Simulation summary

crystal; symmetry; system; functional; calculated band gap [eV]; experiment
stannite ZnCu2GeS4; I-42m; shear strain of +4.5% between the [001] and [100] directions; HSE06; 1.65; unstrained ZnCu2GeS4 (stannite, I-42m): band gap 2.25 eV (300 K, direct)
Ba2InGaO5; Cm; -; CAM-B3LYP; 6.56; -
B2Br3I3; Pm; at a pressure of 2 GPa; DD-RSH-CAM; 4.65; -
Bi6In3SbAs2; C2/m; -; vdW-DF2; 0.00; -